Simulation summary

[HSE06 hybrid DFT] (010)-oriented CaAg₂ZnF₈ surface (space group C2/m, monoclinic), film thickness 6.9 Å (remark: doubtful: it includes the strain energy of another functional's geometry): surface energy = 0.29 J/m2
[HSE03] (0001)-oriented Co₃Al₄ surface (space group R-3m, rhombohedral), film thickness 6.4 Å: electronic DOS in a window of about ±0.2 eV centered on the Fermi energy = 0.567 states/eV per atom
[SevenNet-l3i5+D3(BJ) (machine-learned potential)] Sb3AsS6 (space group Pmc21): V/N = 22.8 Å^3/atom
[LDA+U] cryolite-type Na₃VF₆: largest atomic spin magnetic moment = 1.826 μ_B
[DFT (PBEsol)] TaIr (space group Pmma, orthorhombic), As substituting for Ir (As_Ir) (site 1 of 2), 1-in-12 replacement: substitutional energy = 1.33 eV
[r²SCAN0] V₅S₈ (space group C2/m, monoclinic), Bi substituting for vanadium (Bi_V) (site 1 of 3), 1-in-10 replacement: theoretical max. energy gap near EF = 0.516 eV, theoretical electronic gap between occupied and empty levels = 0.516 eV, total spin moment per cell = 16 μ_B, largest atomic spin magnetic moment = 1.984 μ_B
[r2SCAN meta-GGA] MnNiSn (space group P63/mmc): electronic DOS in a window of about ±0.2 eV centered on the Fermi energy = 0.561 states/eV per atom, spin polarization near EF = -52.12 %, largest atomic spin magnetic moment = 3.924 μ_B
[DFT (PBEsol)] AgIn3P2Se2 (space group P-4m2), Pb substituting for In (next to 4 P), 1 in 12: substitutional energy = 1.37 eV
[HSEsol] (100)-oriented HgS surface (space group Pmn2₁, orthorhombic), film thickness 15.3 Å: theoretical smallest direct gap = 1.625 eV; vs experiment: bulk HgS (P3121): band gap 2.1 eV (red form)
[r2SCAN meta-GGA] ZnGeSbAs (space group I2₁2₁2₁, orthorhombic): bulk elastic modulus = 61 GPa
[r²SCAN+SOC] CsCl-type PdIn, Mo substituting for Pd (Mo_Pd), 1-in-16 replacement: electronic DOS in a window of about ±0.4 eV centered on the Fermi energy = 0.331 states/eV per atom
[r2SCAN meta-GGA] (11-20)-oriented B4 MgS surface, film thickness 14.1 Å: surface energy = 0.65 J/m2